Calculated properties

At the r2SCAN meta-GGA level, N on O's site next to N on O's site in θ-Al2O3 [C2/m] (charge +2, at a 3-fold site of O, Ci symmetry, local vibrational mode: the only one, mainly a stretch of N-N) shows a fraction of the mode's kinetic energy on one of the two N atoms of the defect of 0.50 and an E_kin(atom)/E_kin(mode) for the other of the two N atoms in the defect of 0.50.
According to ωB97X-D3(BJ), the Al(CH2)(CH3)Cl + CHF3 abstraction channel of the gas-phase Al(CH3)2Cl + CF3 reaction has a bond length r(C–H) (reactant 1, reacting bond) of 1.10 Å, a Mayer bond order of the reacting C-H bond in the first reactant of 0.93, a q(Al) (Hirshfeld, reactant 1) of 0.58 e and a partial charge on the reacting carbon atom of the first reactant (Hirshfeld) of -0.31 e.
According to PBEsol on rescaled r2SCAN geometries, a free-standing 1.52 nm diameter [100] nanowire of ScAl [Pm-3m] (32 atoms per repeat, as Al16Sc16) has a largest local magnetic moment on any atom of 0.13 Bohr magnetons, a lowest signed atom-resolved magnetic moment (positive along the largest moment) of 0.00 Bohr magnetons and a signed sum of atomic magnetic moments in the 32-atom cell of 0.54 Bohr magnetons.
At the r2SCAN meta-GGA level, the recoil ejection of Al from the surface of initially bare Al(111), then modified (added H: 29.0 per nm²) (kick along the outward normal to the Al atom, which has 6 Al-H and 1 Al-Al bonds to the surface and lies 1.93 Å below the highest atom, 0.83 nm² cell at 0 K) (remark: this method missed its lab check on differences between elements' cohesive energies) shows a frozen-geometry removal energy E_rem of neutral Al of 7.53 eV.
At the HSE06 ΔSCF on r2SCAN geometries level, the F_O-Vac_O complex in quartz-type germania (charge +1, atom: O with 3 Ge at 1.85 to 2.04 Å, 2.0 Å from the defect) (remark: such values missed their lab check) shows an O 1s XPS chemical shift relative to the defect-free host of 1.82 eV.
According to harmonic transition-state theory on r2SCAN+rVV10//rev-vdW-DF2, MoO2Br2* + SiI3* → MoO2Br* + SiBrI3* over the Mo/Si-terminated (110) surface of the tetragonal polymorph of MoSi2 (remark: the same calculation in rev-vdW-DF2 missed its lab check on barriers; a much lower path may exist) has a log10 of the forward reaction rate per site in s⁻¹ at unit coverages and 200 °C of -2.5, a log10 of the forward reaction rate per site in s⁻¹ at unit coverages and 300 °C of 0.2, a log10 of the forward reaction rate per site in s⁻¹ at unit coverages and 400 °C of 2.2 and a log10(k_rev/s⁻¹) at 300 °C, per site at unit coverages of 7.0.
At the TASK on r2SCAN geometries level, Mo_Sn-doped Zn2SnO4 (P4122) at 6.25% Sn-site occupancy, 7.7×10²⁰ cm⁻³ (neutral dopants in a periodic supercell, undoped r2SCAN lattice parameters, without SOC) (remark: not checked against measurements; other states lie between the host-like edges) shows a calculated energy gap change due to doping, between the band edges of host character of 0.088 eV.
According to G0W0@ωB97X-D3(BJ)//ωB97X-D3(BJ), gaseous SiH3(OMe) (name: methoxysilane) has a binding energy of the occupied level numbered 1 from the HOMO, degenerate sets counted once of 11.0 eV, a binding energy of the occupied level numbered 2 from the HOMO, degenerate sets counted once of 11.8 eV, a binding energy of the occupied level numbered 3 from the HOMO, degenerate sets counted once of 13.0 eV, a binding energy of the occupied level numbered 4 from the HOMO, degenerate sets counted once of 13.0 eV, a binding energy of the occupied level numbered 5 from the HOMO, degenerate sets counted once of 15.6 eV and a binding energy of the occupied level numbered 6 from the HOMO, degenerate sets counted once of 16.0 eV.
According to r2SCAN+rVV10, a (110) superlattice of perovskite BaTiO3 and BaSnO3 (1 and 1 cation planes in turn, stress-free, space group P4mm) (remark: not checked against measurements) has an ECN of Sn of 6, a max. Sn displacement from ideal site of 0.03 Å, an average bond length dav of Ti of 1.942 Å, a minimum first-shell bond length R_min of Ti of 1.816 Å, an ECN of Ti of 5.2 and a max. Ti displacement from ideal site of 0.18 Å.
At the HSE06 hybrid DFT level, the W_In-O_i complex in cubic indium(III) oxide (ground-state structure at each charge state q) (remark: not checked against measurements) shows a Fermi level above EV at which the stable charge state changes between +3 and +1, for a hydrostatic volume change of -1.5% of 1.058 eV, a Fermi level above EV at which the stable charge state changes between +3 and +1, for a hydrostatic volume change of +1.5% of 1.155 eV, a thermodynamic transition level +3/+1 above the valence band edge for -2% biaxial strain on (001), in the most stable defect orientation of 1.038 eV, a thermodynamic transition level +3/+1 above the valence band edge for +2% biaxial strain on (001), in the most stable defect orientation of 1.153 eV, a CTL (+3/+1) from the valence band edge at -1% strain, [110] uniaxial loading, most favourable orientation of 1.081 eV and a CTL (+3/+1) from the valence band edge at +1% strain, [110] uniaxial loading, most favourable orientation of 1.111 eV.
At the B3LYP-D4/C-PCM level, the second intermediate in the aqueous cleavage of the Si-H bond of SiF3-H by NH2O⁻ (3 further explicit waters, etchant at 1 mol/L, associative path; at this point: adduct) shows a d(Si–H) for the bond to the leaving group of 1.503 Å.
At the HSE06 ΔSCF on r2SCAN geometries level, the Ti_Si-Vac_C complex in 4H-silicon carbide (4H polytype, charge -2, on the C site with 4 Si at 1.88 to 1.90 Å and the Si site with 4 C at 1.88 to 1.89 Å, atom: Si with 3 C at 1.92 to 1.96 Å and 1 Ti at 2.64 Å, 1.8 Å from the defect) (remark: such values missed their lab check; the frozen core may make Si's shifts 10 to 20% too large) shows a Si 2p XPS chemical shift vs. the equivalent site in the defect-free crystal of -1.62 eV and a Si 2p binding energy minus its site-averaged value in the defect-free lattice of -1.64 eV.
According to G0W0@ωB97X-D3(BJ)//ωB97X-D3(BJ), gaseous FeOF2 (name: difluorooxoiron) (remark: not checked against measurements) has a binding energy of the occupied level numbered 19 from the HOMO, degenerate sets counted once of 36.3 eV.
According to PBEsol + a Boltzmann size-effect model, C14 YOs2 [P63/mmc] ((0001) single crystal, in-plane transport perpendicular to [11-20], fully diffuse surface scattering (p = 0)) (remark: not checked against measurements; its bulk resistivity comes from a calculation that missed its lab check; the phonons aren't converged; the lattice has imaginary phonons at 295 K in one or more functionals; the mean free path is too short for Boltzmann transport to be reliable) has an electrical resistivity at T = 295 K for a square cross-section interconnect line with 5 nm width of 110 μΩ·cm, an electrical resistivity at T = 295 K for a square cross-section interconnect line with 10 nm width of 97.5 μΩ·cm and an electrical resistivity at T = 295 K for a square cross-section interconnect line with 20 nm width of 91.8 μΩ·cm.
According to RPBE//rev-vdW-DF2, CpH on Rh(100) (remark: the same calculation in rev-vdW-DF2 missed its lab check) has an adsorption energy E_ads (negative = bound) of -1.14 eV and a formation energy ΔEf with respect to gaseous CH4 and H2 of 5.36 eV.
At the binary-encounter-Bethe (BEB) theory on G0W0 levels//ωB97X-D3(BJ) level, gaseous SnH3(NiPr2) (name: (diisopropylamido)trihydridotin) (remark: not checked against measurements) shows a total ionization cross section at an incident electron energy of 8 eV of 0.0161 Å², a total ionization cross section at an incident electron energy of 10 eV of 0.393 Å², a total ionization cross section at an incident electron energy of 12 eV of 1.01 Å², a total ionization cross section at an incident electron energy of 15 eV of 3.81 Å², a total ionization cross section at an incident electron energy of 20 eV of 9.81 Å² and a total ionization cross section at an incident electron energy of 30 eV of 18.2 Å².